Computed values

Q: What does HSE06, on the structure from r²SCAN, of the electrons alone, at long wavelengths give for WOBr$_{3}$ (Immm)?
A: The index of refraction calculated with HSE06 is 2.271 and the optical birefringence from the HSE06 hybrid functional is 0.443.

Task: estimate the HSE06, on the structure from r²SCAN, of the electrons alone result for phase III KNO$_{3}$.
Answer: index of refraction calculated with HSE06 1.462 and optical birefringence from the HSE06 hybrid functional 0.197
In experiments on KNO3 (Pnma), the refractive index is 1.335 (at 589 nm, lower of two listed indices). In experiments on KNO3 (niter, Pnma), the size of the birefringence is 0.172 (single crystal, at 589 nm).

Q: What does HSE06, on the structure from r²SCAN, of the electrons alone, at long wavelengths give for Pb(HCO$_{2}$)$_{2}$ (Imm2)?
A: The index of refraction calculated with HSE06 is 1.758 and the optical birefringence from the HSE06 hybrid functional is 0.307.

Task: estimate the HSE06, on the structure from r²SCAN, of the electrons alone, at long wavelengths result for LiNbRhAl (F-43m).
Answer: index of refraction calculated with HSE06 4.759 and optical birefringence from the HSE06 hybrid functional 0.000

Task: estimate the HSE06, on the structure from r²SCAN, of the electrons alone result for RbInO2 (R-3m).
Answer: index of refraction calculated with HSE06 1.898 and optical birefringence from the HSE06 hybrid functional 0.123

Task: estimate the HSE06, on the structure from r²SCAN+rVV10, of the electrons alone, at long wavelengths result for cubic K$_{2}$LiAlF$_{6}$ (Fm-3m).
Answer: index of refraction calculated with HSE06 1.417 and optical birefringence from the HSE06 hybrid functional 0.000
Measurements on K2LiAlF6 (phase not stated) find a refractive index of 1.39 (single crystal, at 589 nm, along c).

Task: estimate the HSE06, on the structure from r²SCAN+rVV10, of the electrons alone, at long wavelengths result for beta-SnS.
Answer: index of refraction calculated with HSE06 3.922 and optical birefringence from the HSE06 hybrid functional 0.901
Experimentally, SnS (orthorhombic) has a refractive index of 3.6 (single crystal, infrared, extrapolated to zero wavelength, excluding lattice and free-carrier parts, infrared reflection).

Task: estimate the HSE06, on the structure from r²SCAN, of the electrons alone, at long wavelengths result for Rb$_{3}$LuGe$_{3}$O$_{9}$ (P1).
Answer: index of refraction calculated with HSE06 1.651 and optical birefringence from the HSE06 hybrid functional 0.019